crystal; system; method; remark; ¹⁷O quadrupole coupling C_Q (eQV_zz/h) [MHz]
amorphous phase of InGaZnO4 (270 K/ps quench); "O atom (bonded to 1 In, 1 Ga and 1 Zn; 2.25 Å from the defect) at interstitial H (charge +1; as a hydroxyl; nearest metals In at 2.5 Å, Zn at 2.5 Å, Zn at 2.7 Å, Zn at 2.7 Å and In at 2.7 Å)"; LAK on r2SCAN geometries; "such values missed their lab check; a learned potential made the glass"; 4.65